Simulation summary

1. SrScP (P4/nmm), (100) surface, 4.2 Å film: r2SCAN+SOC density of states within about 0.2 eV of the Fermi level 1.051 states/eV per atom
2. Au2GeBi2 (P-1), (001) surface, thickness t = 9.0 Å: PBEsol density of states within about 0.2 eV of the Fermi level 0.450 states/eV per atom
3. HfZr4C4N (I4/mmm), (001) surface, thickness t = 11.6 Å: r²SCAN density of states within about 0.2 eV of the Fermi level 0.174 states/eV per atom
4. YNi2Cu4, (101) surface slab, film thickness ~8 Å, plane indexed on the ordered lattice, Au replacing the outermost Cu atoms: PBEsol density of states within about 0.2 eV of the Fermi level 0.664 states/eV per atom
5. ThPt2B2C (I4/mmm), (100) surface, 7.6 Å film: PBEsol density of states within about 0.2 eV of the Fermi level 0.734 states/eV per atom
6. Hf2TiNi (P4/mmm): SG4 density of states within about 0.2 eV of the Fermi level 1.105 states/eV per atom, mean Fermi velocity 2.689 10⁵ m/s
7. Hf3P (Cmcm), (010) surface, 15.4 Å film: r²SCAN density of states within about 0.2 eV of the Fermi level 0.811 states/eV per atom
8. CuAlGe (F-43m): HSE06 density of states within about 0.2 eV of the Fermi level 0.216 states/eV per atom, mean Fermi velocity 11.25 10⁵ m/s
9. Sc4Rh2CuZn (R-3m), (10-10) surface, thickness t = 3.9 Å: r²SCAN density of states within about 0.2 eV of the Fermi level 0.834 states/eV per atom
10. Co2Ni3 (I4/mmm), (001) surface, thickness t = 17.5 Å: r2SCAN+rVV10 density of states within about 0.2 eV of the Fermi level 0.863 states/eV per atom, spin polarisation near the Fermi level -64.85 %, largest spin moment on one atom 2.006 μB
11. Nb2Ni (I4/mcm), (100) surface, 9.2 Å film: r²SCAN density of states within about 0.2 eV of the Fermi level 1.141 states/eV per atom
12. HfNi2Te3 (C2/m), (001) surface, 7.1 Å film: r2SCAN+rVV10 density of states within about 0.2 eV of the Fermi level 0.751 states/eV per atom
13. Ag5Al (P-62m): HSEsol density of states within about 0.2 eV of the Fermi level 0.218 states/eV per atom
14. Zr2CoSi (Pmc2_1), (010) surface, thickness t = 15.9 Å: HSE06 density of states within about 0.2 eV of the Fermi level 0.703 states/eV per atom
15. NbNiCuAl (F-43m), (110) surface, thickness t = 4.2 Å: HSE12 density of states within about 0.2 eV of the Fermi level 0.508 states/eV per atom
16. Ca5Au2 (C2/c), (001) surface, thickness t = 7.6 Å: HSE06 density of states within about 0.2 eV of the Fermi level 0.559 states/eV per atom